- ZrPbTeSe6 (Cm): M06-SX computed bandgap 0.00 eV
- Cs4Li4PoTe3 (I4mm): r²SCAN computed bandgap 2.64 eV
- Mg6CdO7 (Immm): HSE06 computed bandgap 4.14 eV
- InAl3As3P (P3m1): HSE06 computed bandgap 1.75 eV
- Ga2AlP2Sb (I-4m2): WC computed bandgap 0.45 eV
- BaMg5P4 (P-3m1), under uniaxial strain of +2.25% in the [1-100] direction, other dimensions fixed: DD-r2SCANH computed bandgap 1.78 eV
- Ba2Sb2O7 (Imma), fixed Sr2Sb2O7 cell: LDA computed bandgap 1.70 eV
- c-Zr3N4: WC computed bandgap 0.63 eV; vs measured: band gap 1.6 eV (cubic Th3P4 type, direct; spectroscopy combined with theory, soft X-ray spectroscopy)